Computed values

cubic Mo-Co compound MoCo$_3$ [Pm$\bar{3}$m] / PET-OMat-S (machine-learned potential) / bulk elastic modulus 239 GPa
rhombohedral SnPb$_3$Si (tin lead silicide) [R3m] / DFT (PBE) / theoretical bandgap 0.0 eV
InGaSe3 [R3c], on the lattice of InGaS3 / DFT (PBE) / theoretical bandgap 0.0 eV
tetragonal Pt-Bi compound Pt$_2$Bi [P4/nmm], (100) biaxial strain, ε = +0.5% / DFT (PBE) / theoretical bandgap 0.0 eV
tetragonal Li$_2$TaNbO$_6$ (lithium tantalum niobium oxide) [P4/m] / DFT (PBEsol) / E$_{form}$ -2.6 eV per atom
WMoSe4 [P-6m2] / vdW-DF-C09 (remark: without LO-TO splitting) / top zone-centre optical mode 346 cm-1
Ti2NBr [P-6m2], +2% biaxial strain in the (0001) plane, other dimensions held / PET-OMat-S (machine-learned potential) (remark: without LO-TO splitting) / top zone-centre optical mode 403 cm-1
orthorhombic Ba$_3$ZrTi$_2$O$_9$ (barium zirconium titanium oxide) [Pmm2], at 5 GPa / DFT (PBEsol) / a 4.019 angstrom / unit cell dimension b 11.93 angstrom / c-axis length 4.063 angstrom / calculated density 6.330 g/cc / mean NN distance 2.104 angstrom / shortest center-to-vertex distance in the O coordination polyhedron 1.848 angstrom
PdRuSi2 [P21/m] / PET-OMat-S (machine-learned potential) (remark: without LO-TO splitting) / top zone-centre optical mode 409 cm-1
hexagonal Na$_3$Tl$_3$CoO$_4$ (sodium thallium cobalt oxide) [P6$_3$mc] / DFT (r2SCAN) / maximum spin magnetic moment on a single atom 2.510 μ_B
α-Si3N4 [P31c], +2.4% biaxial strain in the (0001) plane / vdW-DF-cx (remark: doubtful: it includes the strain energy of another functional's geometry) / strain energy E$_s$ 3.946 meV/atom
alpha-cristobalite silica [P4$_3$2$_1$2], -1% uniaxial deformation along [110] / DFT (PBE) / average lateral strain 0.019 %
tetragonal Al$_3$PAs$_2$ [I$\bar{4}$m2], +3.6% uniaxial deformation along [001] / GW (G0W0@PBE) / theoretical direct band gap 2.628 eV
tetragonal AlGaAs$_2$ (aluminum gallium arsenide) [P$\bar{4}$m2], (001) biaxial strain, ε = -1.6% / PET-OMat-S (machine-learned potential) / atomic volume 23 A^3/atom
double perovskite LiSr$_2$ReO$_6$ [Fm$\bar{3}$m], +3% uniaxial deformation along [111] / DFT (r2SCAN) / a 7.896 angstrom / calculated density 6.270 g/cc / mean NN distance 2.071 angstrom / shortest center-to-vertex distance in the Li coordination polyhedron 2.076 angstrom / longest center-to-vertex distance in the Li coordination polyhedron 2.076 angstrom / average lateral strain -0.588 %
orthorhombic Sc$_3$InAlN$_5$ (scandium indium aluminum nitride) [Imm2] / WC / theoretical bandgap 1.0 eV